Calculated properties

With LAK on r2SCAN geometries, we obtain for an In atom (with a share of the trapped electrons; neighbours O at 2.11, 2.18 and 2.23 Å; nearest metal In at 2.80 Å; 3.6 Å from the defect) at interstitial H (charge -1; as a hydroxyl; nearest metals Ga at 2.3 Å, Ga at 2.8 Å, In at 3.3 Å, In at 3.3 Å and In at 3.6 Å) in amorphous InGaZnO4 (cooled at 270 K/ps) (remark: such values missed their lab check, which had only other elements; a learned potential made the glass; metals trap two of the electrons, and in HSE06 such forms are almost never as stable as charge +1) a quadrupole coupling C_Q of ¹¹⁵In of -304 MHz and a field-gradient asymmetry η of 0.26. With DFT (r2SCAN), we obtain for vanadium (V, which isn't a vacancy) on Ti's site in rutile TiO2 (P42/mnm) a local moment on the V atom (charge -2, in its PAW sphere) of 1.99 μB. Calculations on sodium replacing silicon in beta-Si3N4 with DD-RSH-CAM yield a transition level above valence band (0/-1) of 1.72 eV, a transition level below conduction band (0/-1) of 5.16 eV, a transition level above valence band (-1/-2) of 2.48 eV, a transition level below conduction band (-1/-2) of 4.40 eV, a transition level above valence band (-2/-3) of 2.93 eV and a transition level below conduction band (-2/-3) of 3.96 eV. Calculations on the reaction Hf(NEtMe)4 → C12H31HfN4* + H* (by C-H scission; Hf(NEtMe)4 = tetrakis(ethylmethylamido)hafnium) at a full inhibitor layer of ethanol (bound by EtOH → C2H5O* + ½ H2; 4.7 per nm²), less one molecule per cell, on bare Cu(111) surface (1.48 nm² cell) with r2SCAN+rVV10 (remark: not checked against measurements) yield a transition-state energy (relative to the separated reactants) of 0.25 eV, an activation barrier (from the adsorbed state) of 1.21 eV and a shift of the transition-state energy by the inhibitor (inhibited less uninhibited surface, each at its best site) of 1.58 eV. Calculations on the reaction Li* + F* + SiCl4(g) → LiCl* + SiFCl3(g) at a top Li atom (originally bonded to 5 F) on LiF(100) (1.18 nm² cell) with ωB97M-V//r2SCAN+rVV10 (remark: not checked against measurements) yield a reaction energy of the ligand's uptake of -0.27 eV. With PBEsol + dilute-defect thermodynamics with r2SCAN vibrations, we obtain for a palladium-site vacancy in Pd2Si (P-62m) (site of multiplicity 3 and symmetry m2m, lowest such form found) (remark: the same calculation in r2SCAN missed its lab check on diffusion in compounds; the vibrations may not be converged with the k-points; the crystal distorts easily, so it may depend on the cell; may be far off, as the crystal is nearly unstable) a log10 of the equilibrium concentration per lattice site at 400 °C (stoichiometric crystal) of -10.0, a log10 of the equilibrium concentration per lattice site at 400 °C (0.2 at.% excess Pd) of -13.6 and a log10 of the equilibrium concentration per lattice site at 400 °C (0.2 at.% excess Si) of -6.2. With DFT (PBEsol), we obtain for a 5-atom Ta cluster on bare TiN(100) (unreacted with the surface) (remark: the same calculation in r2SCAN+rVV10 missed its lab check) an energy of the heaped or upright form less the flat-lying form of -0.07 eV. Calculations on an N vacancy with added F near the interface of Al2O3 on GaN(0001) (1.5 Å into the GaN from interface 1, the Ga face, (0001), of GaN against Al2O3) with DFT (r2SCAN) (remark: one site in one model; the defect moves or rebonds away from this site; includes a wider rearrangement of the stack; not checked against measurements) yield a passivation reaction energy (negative if exothermic) exchanging atoms with F2 molecules (Fermi level at mid-gap of GaN) of -3.13 eV and a passivation reaction energy (negative if exothermic) from HF, releasing 1/2 H2 (Fermi level at mid-gap of GaN) of -0.32 eV.